{"compound": "Tl2ZnSnSe4 (100)", "space_group": "I-42m, tetragonal", "system": "4.0 Å thick film", "method": "r2SCAN", "surface energy [J/m2]": 0.24}
{"compound": "ScTaAu8", "space_group": "P4/m, tetragonal", "method": "HSE06", "polycrystalline shear wave velocity [km s⁻¹]": 1.670, "Debye temperature from elastic constants [K]": 216.0}